First-principles data

Compound & Case & Functional & Remark & Assigned motion's contribution to the vibrational band [%] \\
\hline
pristine β-Si$_{3}$N$_{4}$(0001) & band of the rock of CH3 bonded to Si (the 2nd highest in wavenumber of 3 such; 3 modes per cell) at the reacting site after the step SiMe3(NMe2) → SiMe3* + NMe2*, 1.5 nm² surface cell & r2SCAN+rVV10 & the product may have lower forms & 48 \\
α-cristobalite SiO2(101) with 4.9 single silanols per nm² & band of the skeletal bend at N bonded to two C and Hf (mixed with the Hf-N stretch of N bonded to two C and Hf; one mode per cell) at the reacting site after the step Hf-O-H* + Hf(NMe2)4 → Hf-O-Hf(NMe2)3* + HNMe2 (earlier: HfCl4 binds at O-H and loses Cl as HCl, then H2O replaces the grafted group's Cl with OH, releasing HCl (three times)), 1.6 nm² cell & r2SCAN+rVV10 & the product may have lower forms & 33 \\
Ru(0001), with a quarter layer of O in hcp hollows (2×2) & band of the torsion of CH3 bonded to C (mixed with the motion of the slab's own bonds; one mode per cell) at the reacting site after the step ZnEt2 → ZnEt* + Et*, 1.0 nm² cell & r2SCAN+rVV10 & the product may have lower forms & 46 \\